Sc3SiC (space group Pm-3m); DFT-HSE06; lowest q = 0 optical phonon frequency ν_opt (minus sign if imaginary): 178.9 cm^-1
cubic MgLaZnIn (space group No. 216); MACE-MPA-0 (machine-learned potential); cell volume per atom: 24.4 Å^3/atom
tetragonal PdNi2Ga (space group No. 123), +1.6% equibiaxial strain in (110), other strain components zero; PET-OMat-S (machine-learned potential) (remark: without LO-TO splitting); highest Γ-point phonon frequency: 234 cm^-1
orthorhombic BaZnOSe (space group No. 63); AM05 (remark: without LO-TO splitting); highest Γ-point phonon frequency: 611 cm^-1
tetragonal ZrVCu2Ge4 (space group No. 99); PET-OMAD-S (machine-learned potential); formation energy from the elements: -0.36 eV atom⁻¹
rhombohedral TlHF2 (space group No. 166); vdW-DF3-opt2; reciprocal of the direction-averaged inverse hole effective mass: 3.201 m0; elastic constant C11: 27.67 GPa; elastic constant C12: 20.98 GPa; elastic constant C13: 22.54 GPa; elastic constant C33: 34.21 GPa
ZnSiP2 (space group Pna21); DFT-r2SCAN; formation energy from the elements: -0.40 eV atom⁻¹ [experiment: ZnSiP2 (I-42d): formation enthalpy -123.9 kJ/mol]
tetragonal MgCdSSe (space group No. 123); revTPSS; cell volume per atom: 20.6 Å^3/atom
tetragonal YPdAlSi2 (space group No. 119); r2SCAN+rVV10; formation energy from the elements: -0.77 eV atom⁻¹
orthorhombic Mo2CSi (space group No. 25); DFT-PBEsol; formation energy from the elements: -0.07 eV atom⁻¹
orthorhombic Ta5Pt (space group No. 65), fixed V5Pt cell; PET-OMat-S (machine-learned potential); lowest q = 0 optical phonon frequency ν_opt (minus sign if imaginary): 124.8 cm^-1
hexagonal PbGe (space group No. 186); DFT-PBEsol (remark: doubtful; metallic, and in good metals electrons carry most of the heat; the lattice part leaves out scattering by electrons, so may be too high); lattice thermal conductivity parallel to c (300 K): 9.301 W m⁻¹ K⁻¹
cubic Cu3Ge (tricopper germanide) (space group No. 221); DFT-PBEsol; resistivity ρ at 300 K: 5.8 μΩ cm
cubic ZrRu2Si (space group No. 225), -2% axial strain in the [001] direction; DFT-r2SCAN; density: 9.136 g/cm^3; ⟨d_NN⟩: 2.668 Å; smallest first-neighbour distance of ruthenium: 2.668 Å; longest Ru bond length in the first coordination shell: 2.668 Å; average transverse strain: 0.506 %
trigonal In3Ga3Sb4As2 (space group No. 156); DFT-r2SCAN; lowest q = 0 optical phonon frequency ν_opt (minus sign if imaginary): 26.32 cm^-1; directionally averaged lattice thermal conductivity κ_L at 300 K: 9.509 W m⁻¹ K⁻¹; phonon thermal conductivity κ_ph in the plane normal to c at 300 K: 10.68 W m⁻¹ K⁻¹; Tr(κ_L)/3 at 300 K with zero isotopic mass variance: 9.585 W m⁻¹ K⁻¹
Be2Zn2STe3 (space group Pm); WC; reciprocal of the direction-averaged inverse hole effective mass: 0.271 m0